DFT results

crystal	case	theory	remark	result
Ru-site Y in amorphous Ru46W28N26	avg. over sites	PBEsol on r2SCAN geometries	not checked against measurements; a learned potential made the glass; the glass settled further at some sites; only 1 site gave a value; sites were chosen for an easy hop of the host's atom	E_m (hop into adjacent Ru vacancy) 0.40 eV
Ru-site Sn in amorphous Ru72B28	avg. over sites	RPBE on r2SCAN geometries	not checked against measurements; a learned potential made the glass; only 1 site gave a value; sites were chosen for an easy hop of the host's atom	E_m (hop into adjacent Ru vacancy) 0.46 eV
Ru-site Nb in amorphous Ru37Ta37N26	avg. over sites	RPBE on r2SCAN geometries	not checked against measurements; a learned potential made the glass; some hops end in hardly any well; only 1 site gave a value; sites were chosen for an easy hop of the host's atom	E_m (hop into adjacent Ru vacancy) 1.35 eV; difference in vacancy-mediated diffusion activation energy from Ru self-diffusion, taken as barrier difference less vacancy binding energy -0.63 eV